Simulation summary

With PBEsol, we obtain for the (100) surface of Ca3Au in Pnma (7.8 Å film) (remark: doubtful) a density of states within about 0.2 eV of the Fermi energy of 0.788 states/eV per atom. With PBE, we obtain for the (010) surface of Ca2PdCd in Amm2 (4.2 Å film) a density of states within about 0.2 eV of the Fermi energy of 0.550 states/eV per atom. Calculations on the (110) surface of WMoSi4 in P4/mmm (4.5 Å film) with optB88-vdW yield a density of states within about 0.2 eV of the Fermi energy of 0.692 states/eV per atom. With revPBE+D3(BJ), we obtain for a (101) slab of cupric oxide (CuO) in P4$_2$/mmc, #131 (10.2 Å thick film) a density of states within about 0.2 eV of the Fermi energy of 0.584 states/eV per atom. Calculations on the (010) IrWO$_5$ surface in Amm2, #38 (9.8 Å thick film) with PBEsol yield a density of states within about 0.2 eV of the Fermi energy of 0.267 states/eV per atom. Calculations on the (100) surface of NiB in Cmcm (7.2 Å film) with PBEsol yield a density of states within about 0.2 eV of the Fermi energy of 0.324 states/eV per atom. Calculations on the (0001) CoNi$_2$ surface in P$\bar{3}$m1, #164 (6.0 Å thick film) with LDA yield a density of states within about 0.2 eV of the Fermi energy of 1.490 states/eV per atom, a spin polarization ratio near the Fermi energy of -79.67 % and a largest on-site spin moment of 1.795 μB. Calculations on the (111) face-centered cubic gold surface (11.8 Å thick film) with PBE yield a density of states within about 0.2 eV of the Fermi energy of 0.252 states/eV per atom. With PBEsol, we obtain for the (110) surface of TiMnGa2 in Pmmm (6.6 Å film) a density of states within about 0.2 eV of the Fermi energy of 0.802 states/eV per atom, a spin polarization ratio near the Fermi energy of -10.89 % and a largest on-site spin moment of 2.801 μB. Calculations on NbMo in Cmmm with optB88-vdW yield a density of states within about 0.2 eV of the Fermi energy of 0.628 states/eV per atom and a ⟨v$_F$⟩ of 7.573 10⁵ m/s. Calculations on the (010) Ru$_2$Pt surface in Immm, #71 (9.6 Å thick film) with PBE yield a density of states within about 0.2 eV of the Fermi energy of 1.256 states/eV per atom. With AM05, we obtain for the (11$\bar{2}$0) NiZnInBi surface in P3m1, #156 (8.6 Å thick film) a density of states within about 0.2 eV of the Fermi energy of 0.604 states/eV per atom.